Computed values

Compound & System & Theory & Remark & Initial-state O 1s core-level binding energy shift relative to the O average in the defect-free film [eV] & Initial-state O 1s core-level shift (CLS) from the same atom's binding energy in the pristine structure [eV] \\
\hline
amorphous InGaZnO_x (In/Ga/Zn molar ratio 2/1/3) & O atom (bonded to 3 In and 1 Zn; 3.75 Å from the defect) at interstitial H (charge -1; as a hydroxyl; nearest metals Zn at 2.4 Å, Ga at 2.4 Å, In at 2.6 Å, In at 2.8 Å and Zn at 3.0 Å) & r²SCAN & not checked against measurements; a learned potential made the glass; metals trap two of the electrons, and in HSE06 such forms are almost never as stable as charge +1; without the cell's charged background, about 0.2 eV higher per unit of positive charge; with the core hole its sign may differ & -0.06 & 0.08 \\
amorphous gallium zinc oxide with an atomic Ga:Zn ratio of 2:1 & O atom (bonded to 2 Ga and 2 Zn; 2.95 Å from the defect) at an O vacancy holding one H (charge -1; as H on metal; the missing O was bonded to 3 Ga; nearest metals Ga at 1.2 Å, Ga at 1.8 Å, Ga at 2.8 Å, Ga at 2.9 Å and Zn at 3.5 Å) & r²SCAN & not checked against measurements; a learned potential made the glass; metals trap two of the electrons; without the cell's charged background, about 0.2 eV higher per unit of positive charge; with the core hole its sign may differ & 0.04 & -0.29 \\